Simulation summary

## Ge4N2PbZn (space group #187)
r2SCAN+rVV10 results
a-axis lattice constant: 3.075 Å
lattice constant c: 17.19 Å
ρ_calc: 6.973 g/cm3
avg. NN distance rNN: 2.356 Å